Compound  Space group  Case  Functional  Remark  Result
freestanding (101)-oriented ZrO2 thin film 12 cation layers thick, cut from the ferroelectric orthorhombic Pca2_1 phase  -  [001] polar axis, 1×2 in-plane supercell, 1 extra O²⁻ on the positive surface and 1 missing from the negative surface per 74 Å²  r2SCAN+rVV10  not checked against measurements  interlayer separation Δz between cation planes 7 and 8 (plane 1 at the positive polar surface) 1.824 Å; interlayer separation Δz between cation planes 8 and 9 (plane 1 at the positive polar surface) 1.836 Å; interlayer separation Δz between cation planes 9 and 10 (plane 1 at the positive polar surface) 1.823 Å; interlayer separation Δz between cation planes 10 and 11 (plane 1 at the positive polar surface) 1.898 Å; interlayer separation Δz between cation planes 11 and 12 (plane 1 at the positive polar surface) 1.680 Å
O(2×1)/Mo(110) with threefold-hollow adsorption at θ_O = 0.5  -  I atom (bonded to Si, and to Mo of the surface) of intact adsorbed SiH2I2, θ = 0.89 nm⁻²  r2SCAN ΔSCF on r2SCAN+rVV10 geometries  its lab check passed, but had no case like this; at best metastable, as a reacted form is lower  I 3d5/2 core-level binding energy (CLBE, Fermi-level reference, aligned to one measured peak) 620.57 eV
substitutional F at the Ti site 4.2 Å below the Al-terminated γ-TiAl(110) surface  -  fluorine sits off-site in the relaxed structure, indices in the four-atom cell basis  rev-vdW-DF2  this method missed its lab check on pure metals  incorporation energy of F in place of Ti (F supplied by gaseous HF minus ½ H2, displaced atom going to crystalline Ti) 1.48 eV
amorphous InGaZnO4 generated with a cooling rate of 3 K/ps  -  O atom (neighbours Ga at 1.79 Å (which has 4 O), Zn at 1.90 Å (4 O), In at 2.15 Å (6 O)), pristine, quenched model 5  r²SCAN  not checked against measurements; a learned potential made the glass  O 1s binding energy shift without final-state effects, relative to the O average in the defect-free film 0.00 eV
otherwise H-saturated Ge(110)  -  reaction P(SiH3)3(g) → P(SiH3)2* + SiH3* (dissociative adsorption) at two bonded surface atoms (bare Ge and bare Ge), 1.36 nm² surface cell  transition-state theory on HSE06-D3(BJ)//r2SCAN+rVV10 with a ωB97M-V cluster correction  r2SCAN+rVV10 missed its lab check on barriers  log k (base 10, s⁻¹) referenced to the adsorbed state, T = 300 °C 8.1; log k (base 10, s⁻¹) referenced to the adsorbed state, T = 400 °C 8.7; log k (base 10, s⁻¹) referenced to the adsorbed state, T = 500 °C 9.2
B2* → 2 B* on the Al-terminated (110) surface of Al3Ta  -  -  RPBE//rev-vdW-DF2  -  transition-state energy relative to the adsorbed reactant 2.20 eV
cubic Sc2O3  -  F(O)-Vac(O), most favourable atomic arrangement for each defect charge  r²SCAN  the supercell may bias an open shell's anisotropy; not checked against measurements  lowest principal value of the force dipole tensor at defect charge q = 0 (positive when it dilates the crystal) 0.8 eV; median of the three elastic dipole tensor eigenvalues for the defect with charge 0 (positive when the crystal tends to expand) 2.7 eV; largest eigenvalue of the defect force-dipole tensor at charge 0 (positive when the defect expands the lattice) 5.5 eV
interstitial H in the HfO2/Si(001) interface region  -  Δz = 3.7 Å into Si from interface 1 (top (001) face, Si against HfO2), 2 Si bonded in the +1 state, 1 Si in the -1 state  TASK  one site in one model; a metastable level in HSE06; its depth differs with its charge; the same calculation in HSE06 missed its lab check  ε(0/-1) − E_VBM, Si 0.72 eV
the reaction O2* → 2 O* on Rh(111) precovered with 2.0 CH2CHCH2 per nm²  -  1.01 nm² cell  harmonic transition-state theory on optB88-vdW//rev-vdW-DF2  the same calculation in rev-vdW-DF2 missed its lab check on clean surfaces' barriers; any barrier to entering the layer is left out  log10 of the probability of reaction per impinging gas molecule at 300 °C, provided the layer does not block it 0.0
a-In-Zn-O (cation ratio In:Zn = 1:5)  -  O atom (bonded to 2 In and 2 Zn; 3.08 Å from the defect) at an O vacancy (charge 0; the missing O was bonded to 4 Zn; nearest metals Zn at 1.5 Å, Zn at 1.8 Å, Zn at 2.0 Å, Zn at 2.4 Å and Zn at 3.2 Å)  HSE06 on r2SCAN geometries  such values missed their lab check; a learned potential made the glass; the sign means little, as η is near 1  ¹⁷O quadrupole coupling constant (C_Q) -2.89 MHz
β-Si3N4(0001) with 6.0 NH2 and 6.0 NH per nm²  -  reaction Hf-N-H* + AlMe3 → Hf-N-AlMe2* + CH4 (next cycle's ligand exchange; following N-H* + HfCl4 → N-HfCl3* + HCl and then N-HfCl3* + NH3 → N-HfCl2(NH2)* + HCl and then N-HfCl2(NH2)* + NH3 → N-HfCl(NH2)2* + HCl and then N-HfCl(NH2)2* + NH3 → N-Hf(NH2)3* + HCl; the grafted Hf is bonded to one N and two NH2 of the surface), 1.50 nm² cell  ωB97M-V//r2SCAN+rVV10  r2SCAN+rVV10 missed its lab check on barriers  activation energy with respect to the adsorbed reactant 1.42 eV; ETS relative to separated reactants -0.51 eV; ΔE‡_rev (adsorbed products) 1.98 eV
a free-standing (10-10) film of 6 cation layers cut from wurtzite (P63mc) AlN  -  2×1 cell, with 1 NH3 taken up on each face per 31 Å² cell  one-shot HSE06 on r2SCAN+rVV10 orbitals and geometries  not checked against measurements  surface energy (mean of both faces, relative to the crystal and free NH3 at 0 K) 1.14 J/m2; E − E(bulk P63mc wurtzite + free NH3) at 0 K 182.1 meV per cation; total-energy change on adsorption per NH3 added to the pristine slab (negative if stabilizing) -2.366 eV
Zn(C2H5)F adsorbed on Ir(111)  -  -  rev-vdW-DF2  some starts fell apart, so it may be short-lived  change in zero-point energy upon adsorption -0.02 eV; total net Bader charge summed over the adsorbate atoms -0.08 e; ΔWF on adsorption, 1.03 nm² per adsorbate -0.28 eV; wavenumber of the stiffest harmonic adsorbate mode 3006 cm^-1
wurtzite InN  -  point defect Co(In), μi = μi(pure element) for every species  rev-vdW-DF2 with HSE06 band edges  an unsure finite-size correction; not checked against measurements  defect formation energy E^f for a mid-gap Fermi level 0.99 eV; stable charge state q at midgap EF 2 e
gas-phase dissociative ionization e⁻ + GeHEt2 → GeHEt + C2H5⁺ + 2 e⁻  -  -  PBE0-D3(BJ)//ωB97X-D3(BJ)  not checked against measurements  thermodynamic energy threshold E_thr at 0 K 10.16 eV
clean Cu(111) surface  -  reaction Ru(dmbd)(CO)3 → Ru(dmbd)(CO)2* + CO* (Ru(dmbd)(CO)3 = tricarbonyl(2,3-dimethylbutadiene)ruthenium) at a full inhibitor layer of butanethiol (bound by BuSH → C4H9S* + ½ H2; 6.1 per nm²), 1.48 nm² supercell, gas pressure 10 Pa  transition-state theory on optB88-vdW//r2SCAN+rVV10  not checked against measurements; a surface atom is drawn up, over an unknown barrier; from a constrained structure, not a true saddle; the final products' energy is unknown; with estimated vibrations  lg(r_net / s⁻¹) per site, competing pathways excluded, T = 150 °C -49.9; lg(r_net / s⁻¹) per site, competing pathways excluded, T = 250 °C -41.1; lg(r_net / s⁻¹) per site, competing pathways excluded, T = 350 °C -35.0
Al–Ga co-doped polar o-phase Hf0.5Zr0.5O2 (Pca2_1) with Al on 6.25% and Ga on 6.25% of cation sites, compensated by vacancies on 3.12% of O sites  -  zero external stress, single Hf14Zr14Al2Ga2O62 SQS cell, concerted ferroelectric switching via tetragonal geometry  r2SCAN+rVV10  not checked against measurements; the polar phase is strongly distorted; the tetragonal structure is distorted; the reversed state isn't stable  barrier to the t-phase 14.5 meV per formula unit
Cl loss from adsorbed SiHCl3 to give SiHCl2* and Cl* on the Ni/Si termination of NiSi(111) in the presence of preadsorbed Si (2.6 atoms nm⁻²)  -  surface cell area 1.16 nm²  optB88-vdW//rev-vdW-DF2  the same calculation in rev-vdW-DF2 missed its lab check on clean surfaces' barriers; the clean surface was searched harder than the layer  transition-state energy relative to that on the clean surface, both referenced to the gas phase 0.46 eV
a-SiO2 slab with 4.1 surface OH per nm²  -  reaction O-H* + ZrCp(NMe2)3 → O-Zr(NMe2)3* + CpH (ZrCp(NMe2)3 = (cyclopentadienyl)tris(dimethylamido)zirconium), 1.45 nm² supercell  ωB97M-V//r2SCAN+rVV10  r2SCAN+rVV10 missed its lab check on barriers; a lower path may exist; one patch of a glass that a learned potential made; the saddle may be that of another motion; the slab has a lower form  energy barrier with respect to the adsorbed state 1.18 eV; ETS relative to the separated reactants -0.13 eV
gaseous La(SiH3)Cl2  -  name: dichloro(silyl)lanthanum  ωB97X-D3(BJ)  -  ZPVE 0.678 eV; min. harmonic vib. freq. 31 cm^-1; maximum harmonic vibrational wavenumber 2178 cm^-1
perovskite SrTiO3 with 6 Sn for Ti in 8 formula units  -  one quasi-random cell, stress-free, space group P21, pseudocubic axes a ≤ b ≤ c  PBEsol  not checked against measurements  unit cell parameter a 4.003 Å; unit-cell edge length b 4.007 Å; unit-cell dimension c 4.012 Å; volume per formula unit 64.36 Å3; mean octahedron–anion–octahedron bond angle 159.2 °
bixbyite Dy2O3  -  point defect C(O), μi = μi(pure element) for every species  HSE06  the guest's 4f shell is frozen; not checked against measurements  defect formation energy E^f for a mid-gap Fermi level 8.65 eV; stable charge state q at midgap EF 2 e; formation energy E_f of the defect with charge +4 for a Fermi level at the top of the valence band -1.95 eV; formation energy E_f of the defect with charge +3 for a Fermi level at the top of the valence band 0.57 eV; formation energy E_f of the defect with charge +2 for a Fermi level at the top of the valence band 3.18 eV; formation energy E_f of the defect with charge +1 for a Fermi level at the top of the valence band 6.22 eV
cubic PtAl  P2_13  Pt excess of 0.2 at.%  r2SCAN + transition-state theory with r2SCAN vibrations  this method missed its lab check on diffusion in compounds; a lower path may exist  diffusion activation energy Q of Al for net transport, not tracer diffusion, at 300 °C 1.87 eV; log10 of the mass-transport (non-tracer) diffusion coefficient of Al in cm²/s at 100 °C -28.0; log10 of the mass-transport (non-tracer) diffusion coefficient of Al in cm²/s at 300 °C -19.3; log10 of the mass-transport (non-tracer) diffusion coefficient of Al in cm²/s at 400 °C -16.8; Arrhenius prefactor of the net-transport (non-tracer) diffusivity of Al 0.002 cm²/s; activation volume ΔV* of the net-transport diffusion coefficient of Al (not the tracer coefficient) 0.83 atomic volumes
dissociation of adsorbed SiBr into adsorbed Br and Si on Si-terminated tetragonal MoSi2(112)  -  -  harmonic transition-state theory on r2SCAN+rVV10//rev-vdW-DF2  the same calculation in rev-vdW-DF2 missed its lab check on barriers  300 °C reverse rate constant per site at unit coverages, log10(k/s⁻¹) 4.6
Ba-doped monoclinic Hf0.5Zr0.5O2 (P21/c) with Ba on 6.25% of cation sites and charge-compensating vacancies on 3.12% of O sites  -  in-plane lattice fixed to the polar phase's (111) plane at -2% biaxial strain, most stable orientation of this phase, one Hf15Zr15Ba2O62 special quasirandom structure  PBEsol  not checked against measurements  computed E_gap (counting any defect levels) 3.69 eV
clean h-La2O3(0001) surface  -  C atom (in C2H6N; bonded to 3 H and N, and to La of the surface) of the adsorbed product of the step SiMe3(NMe2) → SiMe3* + NMe2*, θ = 0.83 nm⁻²  r2SCAN on r2SCAN+rVV10 geometries  the product may have lower forms; a little less sure, as it converged slowly  final-state partial charge on C from Bader analysis, including the charge of the core hole -0.75 e; change in adsorbate Bader electron population from the ground state to the core-hole state (overestimates electron transfer) 0.18
activated complex of the gas-phase reaction in which Si2H6 silylates SiH(CH3)3 to yield CH3SiH(CH3)SiH3 and SiH3CH3  -  singlet reaction channel  ωB97X-D3(BJ)  -  magnitude of the imaginary vibrational frequency 417 cm^-1; length of the additional Si–Si bond between the two reactants 2.50 Å; Mayer BO of the additional intermolecular Si-Si bond between the reactants 0.47; sum of Hirshfeld atomic charges Σq over the fragment from reactant 1 0.02 e
a-In-Ga-O (cation ratio In:Ga = 1:1)  -  O atom (bonded to 1 In and 2 Ga; 1.61 Å from the defect) at interstitial H (charge -1; as a hydroxyl; nearest metals Ga at 2.4 Å, Ga at 2.5 Å, Ga at 2.5 Å, Ga at 2.8 Å and In at 2.9 Å)  HSE06 on r2SCAN geometries  such values missed their lab check; a learned potential made the glass; it may ionize in a larger cell; metals trap two of the electrons, and in HSE06 such forms are almost never as stable as charge +1; includes a lasting rearrangement of the glass  ¹⁷O quadrupole coupling constant (C_Q) 4.22 MHz
Ag interstitial in a-Ta50Si20N30  -  seeded in the largest open-volume sites and relaxed, site-averaged  r²SCAN  this method missed its lab check; a learned potential made the glass; the glass settled further at some sites; single hops understate the barrier to diffusion  lowest single-hop migration barrier 1.90 eV; E_sol at the TS of the minimum-barrier hop (vs. bulk Ag) 3.14 eV
rutile TiO2  -  (100) film clamped to the lattice of WO2, space group C2, the ideal rutile cell's axes  r2SCAN+rVV10  this method missed its lab check; one mode may be slightly unstable; r2SCAN+rVV10 missed a lab check of how strain shifts anatase's soft mode; undoped rutile TiO2 comes out much too soft  soft phonon frequency for polarization along a 134 cm^-1; ω_soft (E ∥ b) 129 cm^-1; ω_soft (E ∥ c) 195 cm^-1; soft-mode fraction of the ionic dielectric constant along a 0.10; ratio of the soft-mode dielectric strength to the ionic permittivity along b 0.25; proportion of the ionic dielectric response along c arising from the soft phonon 0.94
SiI3OC(CH3)(CHC(CH3)(O)) adsorbed on Co/Si-terminated CoSi2(110)  -  -  rev-vdW-DF2  a lower, chelated state may have been missed  change in zero-point energy upon adsorption -0.01 eV; total net Bader charge summed over the adsorbate atoms -1.35 e; ΔWF on adsorption, 1.62 nm² per adsorbate -0.88 eV; wavenumber of the stiffest harmonic adsorbate mode 3034 cm^-1
clean W(110) surface  -  reaction Mo(C6H6)2 → C12H11Mo* + H* (by C-H scission) at a full inhibitor layer of bis(dimethylamino)dimethylsilane (bound by SiMe2(NMe2)2 → SiC4H12N* + C2H6N*; 1.3 per nm²), less one molecule per cell,, 1.48 nm² supercell, gas pressure 10 Pa  transition-state theory on r2SCAN+rVV10  not checked against measurements; a structure isn't fully relaxed; assumes that the H is carried off; with estimated vibrations  lg(r_net / s⁻¹) per site, competing pathways excluded, T = 150 °C 4.2; lg(r_net / s⁻¹) per site, competing pathways excluded, T = 250 °C 4.2; lg(r_net / s⁻¹) per site, competing pathways excluded, T = 350 °C 4.1